* Pd3In (space group Pm-3m), Sr substituting for In, 1 in 8: HSE substitution energy 0.50 eV
* Ga₄Se₃S (space group Pmc2₁), As dopant on a Se site (site 3 of 3), substitution level 1/12: rev-vdW-DF2 (remark: doubtful: it includes the strain energy of another functional's geometry) substitution energy 1.56 eV
* Tl3PO4 (space group P63), Ge substituting for P, 1 in 4: r²SCAN substitution energy 4.74 eV
* cubic double perovskite strontium aluminum niobate, Sc dopant on a Nb site, substitution level 1/4: r²SCAN substitution energy 3.44 eV
* MoSTe (space group Pnma), N dopant on a S site, substitution level 1/8: optB88-vdW (remark: doubtful: it includes the strain energy of another functional's geometry) substitution energy 1.14 eV
* indium antimonide-IV (space group Cmcm), Sn dopant on a Sb site (6-fold site), substitution level 1/12: r²SCAN (remark: doubtful: this method may have relaxed the cell to another structure than the given one) substitution energy 0.42 eV
* monoclinic yttrium niobate, Sr dopant on an Y site, substitution level 1/8: WC (remark: doubtful: it includes the strain energy of another functional's geometry) substitution energy 4.33 eV
* Ti₃AuC (space group Pm-3m), O dopant on a C site, substitution level 1/8: GGA-PBEsol (remark: doubtful) substitution energy -3.84 eV
* TiTa₂NbC₄ (space group P4mm), Zr dopant on a Ta site (site 1 of 2), substitution level 1/8: r²SCAN substitution energy -0.51 eV
* indium monotelluride (InTe) (space group I4/mcm), Gd dopant on an In site (4-fold site), substitution level 1/16: HSE (remark: doubtful: it includes the strain energy of another functional's geometry) substitution energy -2.12 eV
* Zr₂TiSn₂Se₁₀ (space group P3m1), In dopant on a Sn site (site 1 of 2), substitution level 1/6: MS1 (remark: doubtful: it includes the strain energy of another functional's geometry) substitution energy 0.58 eV
* Nb₃Te₄ (space group P6₃/m), Br dopant on a Te site (6-fold site), substitution level 1/16: HSE substitution energy 0.32 eV
* Sr₂Pd₃AuGa₄ (space group P-4m2), Al dopant on a Ga site (site 1 of 3), substitution level 1/16: HSE (remark: doubtful: it includes the strain energy of another functional's geometry) substitution energy -0.07 eV
* delafossite copper indium oxide, S dopant on an O site, substitution level 1/14: r2SCAN+rVV10 substitution energy 2.40 eV
* L12 TiPt₃, Sn dopant on a Pt site, substitution level 1/24: MACE-MPA-0 (machine-learned potential) substitution energy 1.53 eV
* Y₂PtAl₆Ge₄ (space group R-3m), As dopant on a Ge site (7-fold site), substitution level 1/16: r2SCAN+rVV10 (remark: doubtful: it includes the strain energy of another functional's geometry) substitution energy -0.37 eV